{"formula": "stannite Cu2MnGeSe4", "xc": "r2SCAN", "bulk modulus K [GPa]": 65}
{"formula": "Pd5SnSe2", "sg": "I4/mmm", "xc": "r2SCAN", "bulk modulus K [GPa]": 40}